Computed values

| Crystal | Case | Theory | Remark | Result |
|---|---|---|---|---|
| amorphous HfO2 with 6.7 OH per 100 Å² of surface | reaction O-H* + ZrCp(NMe2)3 → O-Zr(C5H5)(NMe2)2* + HNMe2 (ZrCp(NMe2)3 = (cyclopentadienyl)tris(dimethylamido)zirconium) at a full inhibitor layer of butanethiol (bound by BuSH + OH* → C4H9S* + H2O; 3.3 per nm²), less one molecule per cell,, 1.19 nm² cell, gas at 10 Pa | transition-state theory on HSE06-D3(BJ)//r2SCAN+rVV10 | not checked against measurements; an unconfirmed saddle; one patch of a glass that a learned potential made; the separated products may be too high; with estimated vibrations | log10 of the site-normalised net rate (s⁻¹) at 150 °C, parallel reactions not considered 2.4; log10 of the site-normalised net rate (s⁻¹) at 250 °C, parallel reactions not considered 1.0; log10 of the site-normalised net rate (s⁻¹) at 350 °C, parallel reactions not considered 0.1 |
| dehydrated amorphous SiO2 with 1.4 free OH groups per nm² and strained, exposed Si atoms | reaction Ru(EtCp)2 → RuC14H17* + H* (Ru(EtCp)2 = bis(ethylcyclopentadienyl)ruthenium) at a full inhibitor layer of (dimethylamino)trimethylsilane (bound by SiMe3(NMe2) → SiC3H9* + C2H6N*; 0.7 per nm²), 1.45 nm² cell, gas at 10 Pa | transition-state theory on r2SCAN+rVV10 | not checked against measurements; an unconfirmed saddle; one patch of a glass that a learned potential made; the product can fall back, so it assumes a further step that takes 1 s; the slab has a lower form; with estimated vibrations | log10 of the site-normalised net rate (s⁻¹) at 150 °C, parallel reactions not considered -15.3; log10 of the site-normalised net rate (s⁻¹) at 250 °C, parallel reactions not considered -15.0; log10 of the site-normalised net rate (s⁻¹) at 350 °C, parallel reactions not considered -15.2 |
| TiN (100), bare | reaction [C6H6N]* + GaCl3 → Cl* + [C6H6N]GaCl2 at a full inhibitor layer of aniline (bound by aniline → C6H6N* + ½ H2; 4.5 per nm²), 1.78 nm² cell, gas at 10 Pa | transition-state theory on optB88-vdW//r2SCAN+rVV10 | not checked against measurements; an unconfirmed saddle; its electronic state is in doubt; with estimated vibrations | log10 of the site-normalised net rate (s⁻¹) at 150 °C, parallel reactions not considered -8.9; log10 of the site-normalised net rate (s⁻¹) at 250 °C, parallel reactions not considered -7.3; log10 of the site-normalised net rate (s⁻¹) at 350 °C, parallel reactions not considered -6.2 |
| bare W(110) | reaction MoCl5 → MoCl5* (between the inhibitors) at a full inhibitor layer of pinacolborane (bound by HBpin → BC6H12O2* + ½ H2; 2.7 per nm²), 1.48 nm² cell, gas at 10 Pa | transition-state theory on rev-vdW-DF2//r2SCAN+rVV10 | not checked against measurements; each molecule is taken to wait as the bound ion; from a constrained structure, not a true saddle; the adsorbed precursor is ionized, so this holds only at about one per cell; the inhibitors move aside, over an unknown barrier; the top may be a constrained point on the way into the layer; with estimated vibrations | log10 of the site-normalised net rate (s⁻¹) at 250 °C, parallel reactions not considered -0.5; log10 of the site-normalised net rate (s⁻¹) at 400 °C, parallel reactions not considered 1.9; log10 of the site-normalised net rate (s⁻¹) at 550 °C, parallel reactions not considered 1.5 |
| pristine Ru(0001) | reaction [C4H9S]* + Al(iBu)3 → iBu* + [C4H9S]Al(iBu)2 (Al(iBu)3 = triisobutylaluminium) at a full inhibitor layer of butanethiol (bound by BuSH → C4H9S* + ½ H2; 5.7 per nm²), 1.57 nm² cell, gas at 10 Pa | transition-state theory on rev-vdW-DF2//r2SCAN+rVV10 | not checked against measurements; a surface atom is drawn up, over an unknown barrier; an inhibitor lifts off the surface, over an unknown barrier; from a constrained structure, not a true saddle; the final products' energy is unknown; with estimated vibrations | log10 of the site-normalised net rate (s⁻¹) at 150 °C, parallel reactions not considered -59.3; log10 of the site-normalised net rate (s⁻¹) at 250 °C, parallel reactions not considered -48.5; log10 of the site-normalised net rate (s⁻¹) at 350 °C, parallel reactions not considered -41.1 |
| pristine Cu(110) | reaction MoCl5 → MoCl4* + Cl* at a full inhibitor layer of aniline (bound by aniline → C6H6N* + ½ H2; 3.7 per nm²), less one molecule per cell,, 1.08 nm² cell, gas at 10 Pa | transition-state theory on r2SCAN+rVV10 | not checked against measurements; other bonds change too; the inhibitors move aside, over an unknown barrier; the product can fall back, so it assumes a further step that takes 1 s; with estimated vibrations | log10 of the site-normalised net rate (s⁻¹) at 250 °C, parallel reactions not considered 1.0; log10 of the site-normalised net rate (s⁻¹) at 400 °C, parallel reactions not considered 0.9; log10 of the site-normalised net rate (s⁻¹) at 550 °C, parallel reactions not considered 0.9 |